Calculated properties

| Compound | System | Method | Remark | Bond length averaged over the stretching bonds [Å] |
|---|---|---|---|---|
| α-cristobalite SiO2(101) with a single-silanol density of 4.9 nm⁻² | band of the Si-O stretch of OH bonded to Si (mixed with the bend of OH bonded to Si; motion of the slab's own bonds; 6 modes per cell) at the reacting site before the step O-H* + SiMe3(OEt) → O-SiMe2(OEt)* + CH4, cell area 1.6 nm² | PBEsol | - | 1.641 |
| otherwise H-covered Si(110) | band of the symmetric C-H stretch of CH3 bonded to Si (one mode per cell) at the reacting site after the step SiH3CH3(g) → SiH2CH3* + H* (at two bonded surface atoms (bare Ge and bare Ge)), 1.3 nm² cell | rev-vdW-DF2 | the product may have lower forms | 1.102 |